Simulation summary

We ran HSE06 on the (11-20) face of lead sesquioxide (Pb2O3) (#148) (11.5 Å thin film) and found that its theoretical lowest direct bandgap is 2.075 eV. We ran r2SCAN on Fe2NiB2 (#127) and found that its DOS near E_F (about ±0.4 eV) is 0.515 states/eV per atom, its spin polarization P close to the Fermi level is -30.12 % and its max. atomic spin moment m_s is 2.215 Bohr magnetons. We ran BLYP on Si3Ge2Sn (#8) (remark: doubtful: it includes the strain energy of another functional's geometry) and found that its enthalpy of formation is 0.1 eV atom⁻¹. We ran PET-OMat-S (machine-learned potential) on the (001) face of MgMnF4 (#15) (7.3 Å thin film) and found that its E_surf is 0.5 J/m2. When Au at the Pd position (site 2 of 4) in NbPd9Al2 (#123) (1/36 substitution) is calculated with r2SCAN, the a is 3.904 Å, the c-axis lattice parameter is 11.66 Å, the average distance from the impurity site to the 12 nearest atoms is 2.764 Å and the per-atom volume change ΔV/V_0 is 0.327 %. We ran PET-OMAD-S+D3(BJ) (machine-learned potential) on LiLuSTe (P3m1) and found that its second-order elastic constant C44 is 5.59 GPa, its Voigt-Reuss-Hill Poisson ratio ν_VRH is 0.398, its longitudinal sound speed in the polycrystalline material is 3.139 km/s, its v_t (polycrystal) is 1.291 km/s and its Debye temperature Θ_D from the average sound velocity is 151.3 K. We ran r2SCAN on SrCdH4F8 (#22) and found that its threshold energy for strong absorption (10 per micrometer) is 7.544 eV, its reflectance at 589 nm is 3.020 %, its index of refraction at 589 nm is 1.421, its extinction coefficient at 589 nm is 0.000, its index of refraction at 193 nm is 1.545 and its extinction coefficient at 193 nm is 0.000. We ran HISS on Sc2Cu3 (I4/mmm) and found that its DOS near E_F (about ±0.4 eV) is 0.426 states/eV per atom. When a neutral missing Au atom (site 3 of 5) in Au12Ag3Ga (#123) (pure-element reservoirs, 32-atom supercell) is calculated with r2SCAN, the formation enthalpy is 0.7 eV. We ran r2SCAN on the (10-11) surface of Zr3O2 (R-3c) (11.5 Å film) and found that its mean nearest-neighbour (NN) spacing is 2.199 Å, its film thickness measured between the outermost atomic centers is 10.44 Å and its closest atom–atom distance is 2.093 Å. We ran HSE06 on a neutral missing vanadium atom (site 4 of 7) in V15W (#65) (W-rich environment, 32 atoms per supercell) (remark: doubtful: it includes the strain energy of another functional's geometry) and found that its formation enthalpy is 2.8 eV. We ran MS-B86bl on the (101) face of Ti5Sb3 (#140) (7.2 Å thin film) (remark: doubtful: it includes the strain energy of another functional's geometry) and found that its E_surf is 1.1 J/m2. When a neutral missing Zr atom in ZrSnPtS6 (#8) (36-atom supercell) is calculated with HSE06 (remark: doubtful), the theoretical maximum gap around the Fermi energy is 0.979 eV. When Mn2Al5Cd7 (#5) is calculated with r2SCAN (remark: doubtful: the cells may differ in a second way, such as a distortion that only some of them made, so their differences needn't come from the stated change), the mean bond length at the Al site for 11-fold coordination is 2.946 Å and the mean bond length at the Cd site for 11-fold coordination is 3.048 Å. We ran r2SCAN on the (11-20) face of Cs2PbF6 (#164) (6.4 Å thin film) and found that its theoretical lowest direct bandgap is 4.576 eV. When Rh2CoRu5Ni4 (#8) is calculated with r2SCAN, the theoretical energy band gap is 0.0 eV. When I substituting for S in NbS (P-3m1) (1 in 18) is calculated with PBEsol, the substitution energy E_sub is 3.7 eV. When Ni4Cu3Al (#139) is calculated with PBEsol, the B_0 is 194 GPa. When a (010) slab of Hf2Co2Zn (~10 Å thick, indexed on the ordered crystal's axes) is calculated with r2SCAN, the work function is 4.1 eV. We ran optB88-vdW on Ba4GaO (#31) (remark: doubtful: it includes the strain energy of another functional's geometry) and found that its enthalpy of formation is -1.1 eV atom⁻¹. When the (001) face of strontium zirconate (SrZrO3) (#15) (11.1 Å thin film) is calculated with HSE12, the theoretical energy band gap is 5.2 eV. We ran PET-OMat-S (machine-learned potential) on a neutral Au-on-Mg antisite in Mg2Au3Ag4 (C2/m) (36-atom cell, from the pure elements) and found that its formation enthalpy is 1.0 eV. When Ti2Fe2RhPtAl2 (#115) is calculated with PBEsol, the a is 4.204 Å and the c-axis lattice parameter is 5.946 Å. When ScAg3As2O8 (#12) is calculated with r2SCAN, the atomic volume is 13 Å3/atom. We ran r2SCAN on P at the Te position in Mg2Cd2S3Te (#156) (1/4 substitution) (remark: doubtful: the moment doesn't fit the electron count, so bands are partly filled on this k-mesh) and found that its total magnetic moment per cell is 0.556 Bohr magnetons and its max. atomic spin moment m_s is 0.153 Bohr magnetons. When a neutral missing Ge atom (4-fold site) in Sr2Ni4AlGe3 (#115) (pure-element reservoirs, 30-atom supercell) is calculated with PET-OMat-S (machine-learned potential), the formation enthalpy is 2.4 eV. We ran r2SCAN+SOC on Na3Ba3PBi2 (P-62m) (remark: doubtful) and found that its m_h* (harmonic average over directions) is 0.238 m_e. We ran r2SCAN on Nb2Pd (#140) and found that its atomic volume is 17 Å3/atom. We ran MS-PBEl on the (110) face of MgNi2Ga (#123) (6.2 Å thin film) (remark: doubtful) and found that its DOS near E_F (about ±0.2 eV) is 0.713 states/eV per atom. When C15 TiCo2 (#227) is calculated with PBEsol+SOC, the DOS near E_F (about ±0.4 eV) is 1.415 states/eV per atom. We ran r2SCAN on a neutral S-on-C antisite defect in sodium trithiocarbonate (Na2CS3) (#15) (pure-element reservoirs, 36-atom supercell) and found that its formation enthalpy is -0.1 eV. When Si at the P position in a sheet of CrPO5 (1/4 substitution) is calculated with PBEsol, the total magnetic moment per cell is 3 Bohr magnetons and the max. atomic spin moment m_s is 0.604 Bohr magnetons.